DFT results

At the transition-state theory on r2SCAN+rVV10 level, the reaction SiH4(g) → SiH3* + H* (dissociative adsorption) at two top atoms that surface each other across a trough (bare Si and bare Si) on otherwise hydrogen-covered silicon (110) surface (1.25 nm² cell) (remark: this method missed its lab check on barriers; a barrierless path may exist) shows a log10 of the rate of crossing the barrier in s⁻¹ (from the gas at 1 Torr, per free site, 400 °C) of 3.6, a log10 of the rate of crossing the barrier in s⁻¹ (from the gas at 1 Torr, per free site, 600 °C) of 3.7, a log10 of the rate of crossing the barrier in s⁻¹ (from the gas at 1 Torr, per free site, 800 °C) of 3.8 and a log10 of the rate of crossing the barrier in s⁻¹ (from the gas at 1 Torr, per free site, 1000 °C) of 3.9.